Simulation summary

r2SCAN meta-GGA predicts that AgCu2Al in P-3m1 has a c<sub>13</sub> of 84.11 GPa, a c<sub>33</sub> of 230.0 GPa, a c<sub>44</sub> of 43.26 GPa, a direction-averaged Drude plasma frequency of 7.135 eV, an intraband plasma frequency ω<sub>p</sub> (E ∥ ab) of 7.213 eV and a ħω_p,c of 6.976 eV.